Task: estimate the r2SCAN+D3(BJ)-ATM result for Ca3S8SnSr3 in R-3m (remark: without LO-TO splitting).
Answer: highest optical phonon frequency at Γ 279 cm⁻¹

Q: What does optB88-vdW give for BaCuZr in P4/nmm?
A: The calculated electronic band gap is 0.00 eV.

Q: What does r2SCAN+rVV10 give for Ga2Si2Y in P-3m1?
A: The enthalpy of formation is -0.36 eV per atom.

Q: What does PBEsol+D3(BJ) give for CsNa2P in Pmmn?
A: The average electron effective mass is 0.14 m0.

Task: estimate the r2SCAN result for Cu3Ru3W2 in Amm2.
Answer: volume per atom 13.4 Å³/atom

Task: estimate the PBEsol result for Co3Ga2InSc6 in Cmmm.
Answer: average distance between Ga and its 12 nearest neighbours 3.012 Å

Task: estimate the LDA result for ZrCuSiP in P4/nmm.
Answer: enthalpy of formation -0.83 eV per atom

Q: What does r2SCAN+SOC give for Ge6PbSi in I-4 (+3% (001) biaxial strain)?
A: The volume per atom is 25.2 Å³/atom.